monoclinic-phase (001) HfO2 on top of a-SiO2, Hf atom (bonded to 6 O at 1.93 to 2.23 Å and 1 H at 2.10 Å; bonded to the added H; 1.3 Å into the monoclinic HfO2 from the interface) at interstitial H (charge -1; 0.5 Å into the amorphous SiO2 from the interface) in a stack; PBEsol ΔSCF on HSE06 geometries (remark: atoms' shifts narrowly missed their lab check; one small model of the interface; the frozen core made Hf's shifts 21% too large in test molecules); core-level Hf 4f binding-energy shift (relative to the mean line inside the monoclinic HfO2 without the defect): -0.47 eV; initial-state part of the Hf 4f shift (relative to the mean line inside the monoclinic HfO2 without the defect): -0.53 eV; final-state (screening) part of the Hf 4f shift (relative to the mean line inside the monoclinic HfO2 without the defect): 0.06 eV
orthorhombic Hf0.5Zr0.5O2(100) on amorphous SiO2, Hf atom (bonded to 6 O at 1.94 to 2.59 Å and 1 Si at 2.96 Å; 2.0 Å from the defect's centre; 1.3 Å into the orthorhombic Hf0.5Zr0.5O2 from the interface) at an O vacancy (charge 0; 0.4 Å into the orthorhombic Hf0.5Zr0.5O2 from the interface) in a stack; r2SCAN ΔSCF on HSE06 geometries (remark: atoms' shifts narrowly missed their lab check; one small model of the interface; the alloy is an ordered stand-in; the frozen core made Hf's shifts 21% too large in test molecules); core-level Hf 4f binding-energy shift (relative to the mean line inside the orthorhombic Hf0.5Zr0.5O2 without the defect): -0.34 eV
a-HfO2-coated MoS2 monolayer, Hf atom (bonded to 5 O at 1.90 to 2.12 Å; 2.2 Å from the defect's centre; 5.2 Å into the amorphous HfO2 from the interface) at an O vacancy (charge +2; 3.1 Å into the amorphous HfO2 from the interface) in a stack; HSE06 ΔSCF on HSE06+D3(BJ) geometries (remark: atoms' shifts narrowly missed their lab check; one small model of the interface; the frozen core made Hf's shifts 21% too large in test molecules); core-level Hf 4f binding-energy shift (relative to the mean line inside the amorphous HfO2 without the defect): 0.74 eV
amorphous HfO2 on an amorphous Al2O3 substrate, Hf atom (bonded to 6 O at 1.95 to 2.29 Å; 2.4 Å from the defect's centre; 3.5 Å into the amorphous HfO2 from the interface) at an O vacancy (charge +2; 5.1 Å into the amorphous HfO2 from the interface) in a stack; HSE06 ΔSCF (remark: atoms' shifts narrowly missed their lab check; one small model of the interface; includes a wider rearrangement of the stack; the frozen core made Hf's shifts 21% too large in test molecules); core-level Hf 4f binding-energy shift (relative to the same atom without the defect): 0.50 eV
amorphous HfO2 on monolayer WSe2, Hf atom (bonded to 1 H at 1.89 Å and 5 O at 2.04 to 2.12 Å; bonded to the added H; 5.4 Å into the amorphous HfO2 from the interface) at interstitial H (charge -1; 6.6 Å into the amorphous HfO2 from the interface) in a stack; r2SCAN ΔSCF on HSE06+D3(BJ) geometries (remark: atoms' shifts narrowly missed their lab check; one small model of the interface; includes a wider rearrangement of the stack; the frozen core made Hf's shifts 21% too large in test molecules); core-level Hf 4f binding-energy shift (relative to the mean line inside the amorphous HfO2 without the defect): -0.35 eV